Within r²SCAN+rVV10, the (010) facet of In2Te5(I) (Te termination above Te and Te, from the bulk band edges) is found to have an electron affinity of 4.23 eV.
Ba6SrZr(BO3)6(02-21) surface (space group R-3, rhombohedral) (B termination above O, from the bulk band edges) was studied in HSE06 hybrid DFT, where its ionization energy equals 5.92 eV.
Within HSE06 hybrid DFT, CaCN2(01-12) surface (space group R-3m, rhombohedral) (N termination above CaC, from the bulk band edges) is found to have an ionization energy of 5.44 eV.
Within r²SCAN with HSE06 band edges, Br on S's site in SrS2 (space group I4/mcm) is found to have a transition level above valence band (+1/0) of 0.64 eV, a transition level below conduction band (+1/0) of 1.71 eV, a transition level above valence band (0/-1) of 1.00 eV and a transition level below conduction band (0/-1) of 1.35 eV.
A F dopant on an O site in Mg3V2O8 (space group R-3m, rhombohedral) (Wyck. 18h, x/a = 0.15, y/b = 0.85, z/c = 0.58) was studied in r²SCAN with HSE06 band edges, where its transition level above valence band (+1/0) equals 3.06 eV and its transition level below conduction band (+1/0) equals 1.92 eV.
A Cu antisite on the Mg site in Cu2MgTiS4 (space group I-42m, tetragonal) was studied in r²SCAN with HSE06 band edges (remark: further charges may be stable), where its unpaired electrons (charge 0) equals 1 and its unpaired electrons (charge -1) equals 0.00.
The (001) surface of La3Nb8O24 (space group C2/m) (ending in half a plane of O over 4 Nb) was studied in r2SCAN meta-GGA, where its mean surface energy equals 1.04 J/m² and its mean tensile surface stress averaged over directions equals 1.1 N/m.
Within r2SCAN meta-GGA, the (101) surface of NpPd2Si2 (space group I4/mmm) (ending in half a plane of Np over Pd) is found to have a tensile surface stress averaged over directions of 0.8 N/m.
Within r2SCAN meta-GGA, a neutral Nb-site vacancy in Nb5Te4 (space group I4/m, tetragonal) (Wyckoff site 8h, x = 0.31, y = 0.38, z = 0, niobium-rich growth) is found to have a formation energy of -0.26 eV.
Within r²SCAN+rVV10 with HSE06 band edges, a P dopant on a S site in beta-GaS (space group P63/mmc, hexagonal) is found to have an emission width at 300 K (electron capture at charge 0) of 0.32 eV.
Within HSE06 hybrid DFT, the (10-10) surface of 4H-ZnS (space group P63mc) (ending in ZnS over Zn2S2, from the bulk band edges) is found to have an electron affinity of 3.40 eV. In experiments on ZnS (phase not stated), the electron affinity is 3.9 eV (300 K).
Within r2SCAN meta-GGA, LaPdTl(11-21) surface (space group P-62m, hexagonal) (a half layer of PdTl termination above 2 Pd) is found to have a work function of 3.46 eV.
Within r²SCAN with HSE06 band edges, interstitial H in Zn4BeS5 (space group I-4m2) (in the growth that favours it most) is found to have a formation energy with Fermi level in mid gap of 2.37 eV.
Within r2SCAN meta-GGA, the (111) surface of MnAl6 (space group Cmcm) (ending in Al over Al and Al) is found to have an outer atoms move out from slab middle (Al) of -0.10 Å.
HfZrO4 (space group P-1) was studied in r²SCAN with HSE06 band edges (remark: only lower bounds), where its p type limit above valence band equals 0.99 eV and its n type limit below conduction band equals -0.26 eV.
Nb5Mn4P4(110) surface (space group I4/m, tetragonal) (Mn termination above Mn and, on the other side, NbMnP termination above P) was studied in r2SCAN meta-GGA, where its mean surface energy equals 1.90 J/m² and its mean tensile surface stress averaged over directions equals 1.1 N/m.